DFT results

rVV10 predicts that Re2WS5Te (P3m1, no. 156) has an elastic constant C13 of 21.82 GPa, an elastic constant C33 of 55.37 GPa, an elastic constant C44 of 12.12 GPa, a largest on-site spin moment of 0.366 Bohr magnetons and a Poisson's ratio from the Hill-averaged bulk and shear moduli of 0.303.
HSE gives IrPt3 (Pmmm) an electronic DOS in a window of about ±0.2 eV centered on the Fermi energy of 0.932 states/eV per atom and an average band velocity magnitude at E_F of 3.748 10⁵ m/s.